Computed values

r2SCAN-D4//PBE0-D3(BJ) gives the gas-phase reaction AsH2(SMe) → AsH2 + SMe (remark: not checked against measurements) a bond dissociation enthalpy at 298 K of 232.0 kJ/mol.

ωB97M(2)//PBE0-D3(BJ) gives the gas-phase reaction GeHMe3 → GeMe3 + H a bond dissociation enthalpy at 298 K of 361.1 kJ/mol.

PBE0-D3(BJ) gives the gas-phase reaction In(vinyl)Cl2 → InCl2 + vinyl (remark: not checked against measurements) a bond dissociation enthalpy at 298 K of 278.8 kJ/mol and a reaction entropy at 298 K and 1 bar of 170 J/(mol K).

ωB97M(2)//PBE0-D3(BJ) gives the gas-phase reaction MnCp(CO)2(SMe2) → MnCp(CO)(SMe2) + CO (remark: this method missed its lab check; far from the other functionals) a bond dissociation enthalpy at 298 K of 285.9 kJ/mol.

CCSD(T)//PBE0-D3(BJ) gives the gas-phase reaction HfCl3(OEt) → HfCl3 + OEt (remark: not checked against measurements) a bond dissociation enthalpy at 298 K of 529.3 kJ/mol.

PBE0-D3(BJ) predicts that the gas-phase reaction SiMe3(SiCl3) → SiMe3 + SiCl3 has a bond dissociation enthalpy at 298 K of 335.5 kJ/mol and a reaction entropy at 298 K and 1 bar of 183 J/(mol K).

r2SCAN-D4//PBE0-D3(BJ) predicts that the gas-phase reaction MnCp(C2Me2)(CO)2 → MnCp(CO)2 + butyne (C2Me2: 2-butyne, butyne: 2-butyne) (remark: this method missed its lab check; a ground state's spin is unsure) has a bond dissociation enthalpy at 298 K of 140.6 kJ/mol.

ωB97M-V//PBE0-D3(BJ) predicts that the gas-phase reaction Fe(CO)4(NH3) → Fe(CO)4 + NH3 (remark: this method missed its lab check; unsure, as CCSD(T) disagrees; a ground state's spin is unsure) has a bond dissociation enthalpy at 298 K of 88.7 kJ/mol, a Gibbs energy of reaction at 298 K and 1 bar of 37 kJ/mol, a Gibbs energy of reaction at 500 K and 1 bar of 2 kJ/mol and a Gibbs energy of reaction at 700 K and 1 bar of -32 kJ/mol.

ωB97M(2)//PBE0-D3(BJ) predicts that the gas-phase reaction FeCp(SiH3)(CO)2 → FeCp(CO)2 + SiH3 (remark: not checked against measurements; far from the other functionals) has a bond dissociation enthalpy at 298 K of 341.8 kJ/mol.

PBE0-D3(BJ) gives the gas-phase reaction InH2(OEt) → InH(OEt) + H (remark: not checked against measurements) a bond dissociation enthalpy at 298 K of 277.8 kJ/mol and a reaction entropy at 298 K and 1 bar of 115 J/(mol K).

ωB97M(2)//PBE0-D3(BJ) predicts that the gas-phase reaction SnH2Br2 → SnH2Br + Br has a bond dissociation enthalpy at 298 K of 327.4 kJ/mol.

CCSD(T)//PBE0-D3(BJ) gives the gas-phase reaction GaI → Ga + I (remark: not checked against measurements; spin-orbit coupling is treated only roughly) a bond dissociation enthalpy at 298 K of 328.8 kJ/mol.

CCSD(T)//PBE0-D3(BJ) predicts that the gas-phase reaction ZrCl2(NMe2)2 → ZrCl2(NMe2) + NMe2 (remark: not checked against measurements) has a bond dissociation enthalpy at 298 K of 377.7 kJ/mol.

r2SCAN-D4//PBE0-D3(BJ) gives the gas-phase reaction InCl2(dmae) → InCl2 + dmae (dmae: 2-dimethylaminoethoxo) (remark: not checked against measurements) a bond dissociation enthalpy at 298 K of 343.9 kJ/mol.

ωB97M-V//PBE0-D3(BJ) predicts that the gas-phase reaction AlH2Et → AlH2 + Et (remark: not checked against measurements) has a bond dissociation enthalpy at 298 K of 327.7 kJ/mol, a Gibbs energy of reaction at 298 K and 1 bar of 279 kJ/mol, a Gibbs energy of reaction at 500 K and 1 bar of 245 kJ/mol and a Gibbs energy of reaction at 700 K and 1 bar of 212 kJ/mol.

r2SCAN-D4//PBE0-D3(BJ) gives the gas-phase reaction AlMe2(NH2) → AlMe(NH2) + Me (remark: not checked against measurements) a bond dissociation enthalpy at 298 K of 323.8 kJ/mol.